First-principles data

Within HSE06 hybrid DFT, Nb<sub>2</sub>IrPtSi<sub>2</sub> in No. 14 ((2,2) superlattice) is found to have a V/N of 14.8 Å³/atom.
Within PBEsol+SOC, Y2ScGaC in P4/mmm is found to have a mean density of states in a window of roughly ±0.4 eV centred on E<sub>F</sub> of 0.407 states/eV per atom.
CoNiSi<sub>2</sub> in No. 4 was studied in LAK (remark: doubtful: it includes the strain energy of another functional's geometry), where its E<sub>f</sub> equals -0.27 eV per atom.
Within r2SCAN meta-GGA, Pt<sub>2</sub>Co<sub>3</sub>Cu<sub>3</sub> in No. 166 ((1,1) superlattice) is found to have a mean density of states in a window of roughly ±0.4 eV centred on E<sub>F</sub> of 0.683 states/eV per atom, a spin polarization near the Fermi level of -64.05 % and a maximum local spin moment of 2.050 Bohr magnetons.
Ti<sub>8</sub>VMo in No. 85 ((2,2) superlattice) was studied in PET-MAD-S 1.6 (machine-learned potential), where its V/N equals 16.8 Å³/atom.
Within r2SCAN meta-GGA, TaNi2 in I4/mmm is found to have an E<sub>f</sub> of -0.31 eV per atom.
Mn<sub>2</sub>Mo<sub>2</sub>Fe in No. 85 ((2,2) superlattice) was studied in DFT (PBEsol), where its volumetric mass density equals 9.335 g/cm³, its mean distance to the closest neighbouring atom equals 2.470 Å, its unit cell dimension a equals 6.630 Å, its c equals 5.790 Å, its mean nearest-neighbour (NN) distance of molybdenum for a coordination number of 8 equals 2.591 Å and its mean nearest-neighbour (NN) distance of manganese for a coordination number of 8 equals 2.517 Å.
Within r2SCAN meta-GGA, SbRh3 in Pm-3m (remark: doubtful: the average over energy may be far from the value at the Fermi level itself, and can even change the other way) is found to have a mean density of states in a window of roughly ±0.4 eV centred on E<sub>F</sub> of 0.645 states/eV per atom.